Calculated properties

crystal & symmetry & system & method & remark & result & measured \\
\hline
trigonal Al2WO6 (11-20) surface & P-31m & 9.5 Å thick film & sX-LDA & - & ionization potential (IP) 8.9 eV & - \\
rhombohedral Y2VIr3 & R-3m & neutral yttrium-site vacancy (v_Y), 24 atoms/cell & DFT-PBEsol & - & average DOS within approximately ±0.4 eV of the Fermi level 0.660 states/eV per atom & - \\
orthorhombic ordered In0.5Al0.5N (100) surface & Pna2_1 & 8.6 Å thick film & HSE12s & - & theoretical smallest direct gap 2.335 eV & In0.5Al0.5N (alloy, wurtzite, P63mc): optical gap 2.56 eV (film, sputtered on sapphire, degenerate n-type 10^20-10^21 cm-3, Burstein-Moss shifted) \\
Sb6STe8 & - & 2D sheet & DFT (LDA) & doubtful & ionization potential (IP) 5.4 eV & - \\
FeNi5 & P4/mmm & (110) surface, 5.2 Å film & SOGGA & doubtful: it includes the strain energy of another functional's geometry & E_surf 2.8 J m⁻² & - \\
MgBeCd2Te4 & Cm & - & DFT-r2SCAN & - & unit-cell parameter a 14.79 Å; b-axis lattice constant 4.430 Å; cell parameter along the c axis 7.785 Å & - \\
trigonal Ag2HfCl6 & P-31m & 2D sheet, number of layers: 1 & DFT (LDA) & doubtful: it includes the strain energy of another functional's geometry & enthalpy of formation -1.3 eV/atom & - \\
tetragonal Zr4PtGa & I422 & tantalum substitutional on zirconium (TaZr), 1 in every 16 substituted & MACE-MPA-0 (machine-learned potential) & - & substitution energy 0.7 eV & - \\
tetragonal Rh2WO6 (001) surface & P4_2/mnm & 9.0 Å thick film & DFT-HSE06 & - & theoretical smallest direct gap 0.913 eV & - \\
orthorhombic YPt2Ge (110) surface & Pnma & 7.6 Å thick film & DFT-HSE06 & doubtful: it includes the strain energy of another functional's geometry & E_surf 1.3 J m⁻² & - \\
rhombohedral Sr2AsCl (11-20) surface & R-3m & 11.1 Å thick film & HISS & - & ionization potential (IP) 3.9 eV & - \\
monoclinic HgZn2Se3 (010) surface & Cc & 6.2 Å thick film & DFT-HSE06 & - & theoretical VBM–CBM gap 2.3 eV & - \\
tetragonal ordered Li2S0.5Se0.5 (101) surface & P4/mmm & 10.0 Å thick film & PET-OMat-S+D3(BJ) (machine-learned potential) & - & E_surf 0.6 J m⁻² & - \\
Hf3Zn3N & Fd-3m & Co substituting for Zn (12-fold site), 1 in 12 & DFT-r2SCAN & - & substitution energy 0.1 eV & - \\
hexagonal Pu2Ir3Rh3B4 & P6/mmm & neutral iridium-on-rhodium antisite (IrRh), relative to the pure elements, supercell of 24 atoms & DFT (LDA) & doubtful: it includes the strain energy of another functional's geometry & E_form 0.1 eV & - \\
Mn5FeGe3 & P63/mcm & Cu substituting for Mn (11-fold site), 1 in 20 & HSE03 & - & average DOS within approximately ±0.4 eV of the Fermi level 0.349 states/eV per atom; DOS spin polarization near EF -47.09 %; total magnetic moment per cell 73.43 μ_B; maximum spin magnetic moment on a single atom 3.596 μ_B & - \\
triclinic LaNiCu11 & P-1 & neutral nickel-on-copper antisite (NiCu) (next to 8 Cu and 2 Ni), relative to the pure elements, supercell of 26 atoms & DFT-PBEsol & - & E_form -0.1 eV & - \\
scheelite-type CaMoO4 & I41/a & N substituting for O, 12.5% N & DFT-PBEsol & - & total magnetic moment per cell 1 μ_B & - \\
SrRuCoO6 & P312 & neutral Sr interstitial, 27-atom cell & AM05 & - & total magnetic moment per cell 2.984 μ_B; maximum spin magnetic moment on a single atom 1.109 μ_B & - \\
orthorhombic Hf2TiMoN2 & Amm2 & phosphorus substitutional on nitrogen (PN) (next to 4 Hf, 1 Mo and 1 Ti), 1 in every 8 substituted & DFT-PBEsol & - & substitution energy 3.1 eV & - \\
fcc Au & - & substitutional niobium (NbAu), 1 in every 27 substituted & DFT-HSE06 & - & average DOS within approximately ±0.4 eV of the Fermi level 0.378 states/eV per atom & - \\
Cd6SSe4Te & Cm & neutral S-on-Se antisite (site 1 of 4), 36-atom cell, from the pure elements & PBEsol+D3(BJ) & doubtful: it includes the strain energy of another functional's geometry & E_form -0.3 eV & - \\
cubic ordered K0.5Rb0.5UO3 & Fm-3m & - & DFT-HSE06 & - & maximum spin magnetic moment on a single atom 1.069 μ_B; formation energy referenced to the Pm-3m phases of RbUO3 and KUO3 0.534 meV/atom & - \\
hexagonal VB2 & - & nitrogen substitutional on boron (N_B), 1 in every 16 substituted & DFT-PBEsol & - & average DOS within approximately ±0.4 eV of the Fermi level 0.504 states/eV per atom & - \\
SrAu5Zn & - & (100)-oriented film, thickness ~11 Å, Ag replacing the outermost Au atoms & DFT-r2SCAN & - & work function 4.1 eV & - \\
monoclinic SrB2S4 & Cc & nitrogen substitutional on sulfur (NS) (site 2 of 4), 1 in every 24 substituted & DFT-r2SCAN & doubtful: a control may not isolate what it is meant to, or may not be quite as described & maximum spin magnetic moment on a single atom 0.423 μ_B & - \\
trigonal ordered GaTe0.125Se0.75S0.125 & P3m1 & neutral selenium-site vacancy (VSe) (site 2 of 6), 48 atoms/cell & HSE06+D3(BJ) & - & theoretical largest Eg near the Fermi energy 0.703 eV; theoretical HOMO-LUMO energy gap ΔEHL 0.703 eV & - \\
monoclinic AgCu9 (100) surface & C2/m & 4.0 Å thick film & DFT-PBEsol & - & work function 4.4 eV & - \\
triclinic W2Mo13 & P-1 & - & MACE-MPA-0 (machine-learned potential) & without LO-TO splitting & highest optical phonon frequency at Γ 241 cm⁻¹ & - \\
orthorhombic ScPdCu2Ni2 & Imm2 & - & DFT-HSE06 & - & average DOS within approximately ±0.4 eV of the Fermi level 0.327 states/eV per atom & - \\
tetragonal Co2ZrSi2 & I4/mmm & arsenic substitutional on silicon (AsSi), 1 in every 10 substituted & DFT-HSE06 & - & average DOS within approximately ±0.4 eV of the Fermi level 0.302 states/eV per atom & - \\
tetragonal NiCuAl & I4mm & - & DFT-r2SCAN & - & unit-cell parameter a 2.901 Å; cell parameter along the c axis 8.380 Å & - \\